Calculated properties

We ran r2SCAN+rVV10 on a surface Ge atom (bonded to 3 Ge, and to W of the adsorbate; 0.5 Å below the adsorbate-free surface's top heavy atom) beside intact adsorbed WF6 on clean Ge(100)-p(2×2) surface with asymmetric dimers (coverage 0.78 per nm²) (remark: partly dissociated, with a bond stretched by over 18%) and found that its shortest bond length Ge-Ge is 2.43 Å, its longest bond length Ge-Ge is 2.45 Å and its bond length Ge-W (to the adsorbate) is 2.71 Å.